At the r2SCAN with half a core hole level, an O atom (of a hydroxyl; neighbours Ga at 1.97 Å (which has 4 O), In at 2.24 Å (5 O), Zn at 2.31 Å (5 O); H at 0.966 Å; 0.97 Å from the defect) at interstitial H (charge +1; as a hydroxyl; nearest metals Ga at 2.4 Å, In at 2.6 Å, Zn at 2.8 Å, Ga at 3.2 Å and Zn at 3.3 Å) in amorphous InGaZnO4 of low density (4.75 g/cm³) (remark: such values missed their lab check; a learned potential made the glass) shows an O K-edge onset energy relative to that of the same atom in the defect-free cell of 2.11 eV and an E_centroid(with defect) − E_centroid(without defect) for the same atom's O K-edge absorption of 1.05 eV. According to rev-vdW-DF2//r2SCAN+rVV10, the reaction O-H* + MoCp2H2 → O-MoH(C5H5)2* + H2 (MoCp2H2 = bis(cyclopentadienyl)dihydridomolybdenum) on hydroxylated monoclinic ZrO2(-111), with 4.5 bridging OH per nm² (1.33 nm² cell) (remark: r2SCAN+rVV10 missed its lab check on barriers) has a TS energy relative to separated reactants of 1.03 eV. At the HSE level, Fe incorporated on the Si sublattice in N2OSi2 (space group Cmc21) (charge -2, spin 2, about C1 symmetry, nucleus: Si with 1 O at 1.64 Å and 3 N at 1.64 to 1.75 Å, 3.04 Å from the atom with the most spin) shows a local spin population from Voronoi analysis of 0.006 electrons, a spin-up minus spin-down s occupation in the atom's PAW sphere of -0.001 electrons, a p contribution to the site's PAW-sphere spin magnetisation of 0.001 electrons and a d-orbital spin population in the atom's PAW sphere of 0.003 electrons. According to r²SCAN, InP (space group F-43m) ((111) equi-biaxial tensile straining with free Poisson relaxation perpendicular to the plane) has an in-plane Cauchy stress (σ_1 + σ_2)/2 under 12% biaxial strain of 10.7 GPa, an in-plane Cauchy stress (σ_1 + σ_2)/2 under 14% biaxial strain of 11.4 GPa, an in-plane Cauchy stress (σ_1 + σ_2)/2 under 16% biaxial strain of 11.8 GPa, an in-plane Cauchy stress (σ_1 + σ_2)/2 under 18% biaxial strain of 12.0 GPa, an in-plane Cauchy stress (σ_1 + σ_2)/2 under 20% biaxial strain of 12.1 GPa and an in-plane Cauchy stress (σ_1 + σ_2)/2 under 22% biaxial strain of 12.0 GPa. According to ωB97M-V/SMD//B3LYP-D4, the aqueous cleavage of the Si-C bond of Si(OH)3-CH2SiH3 (a cluster model of SiC or SiCO) by two HF (microsolvated by 3 additional H2O, c(preassociated etchant) = 1 mol/L, associative path) (remark: this method missed its lab check) has a ΔG‡ component at 25 °C from the electronic energy in vacuum of 88.0 kJ/mol, an implicit solvation term in ΔG‡ (25 °C) of 9.0 kJ/mol, a ΔZPE‡ at 25 °C of 7.5 kJ/mol, a thermal enthalpy contribution to the Gibbs free energy of activation at 25 °C of -4.4 kJ/mol and an entropic component of the activation free energy (−TΔS, 25 °C) of 64.5 kJ/mol. According to GGA-PBEsol, the band of the symmetric Ge-H stretch of GeH3 bonded to Si (2 modes per cell) at the reacting site after the step Ge2H6(g) → GeH3* + GeH3* (at the two atoms of one dimer (bare Si and bare Si)) on Si(001)-(2×1):H surface (termination intact outside the sites involved) (cell area 2.4 nm²) (remark: the product may have lower forms) has a mean internuclear distance r of the bonds taking part in the stretch of 1.537 Å. According to r2SCAN ΔSCF, an In atom (with a share of the trapped electrons; neighbours O at 2.11, 2.19 and 2.33 Å; nearest metal Ga at 2.99 Å; 2.05 Å from the defect) at an O vacancy holding one H (charge -1; as H on metal; the missing O was bonded to 2 In and 1 Ga; nearest metals Ga at 1.8 Å, In at 1.8 Å, In at 2.0 Å, Ga at 3.2 Å and Ga at 3.2 Å) in amorphous In-Ga-Zn oxide (In:Ga:Zn = 1:3:2) (remark: not checked against measurements; a learned potential made the glass; it may ionize in a larger cell; metals trap two of the electrons, and in HSE06 such forms are almost never as stable as charge +1; without the cell's charged background, about 0.2 eV higher per unit of positive charge) has a core-electron binding energy shift ΔCEBE of In 3d from the In mean in the defect-free film of -1.00 eV. At the r2SCAN+rVV10//rev-vdW-DF2 level, the reaction Ru(EtCp)2* → Ru(cyclo[C(CHCH3)CHCHCHCH])(EtCp)* + H* on Ru(10-11) (remark: the same calculation in rev-vdW-DF2 missed its lab check) shows an E_TS − E_IS, with the adsorbed reactant as initial state of 0.34 eV and an energy of the activated complex relative to the reactant in the gas phase of -1.73 eV.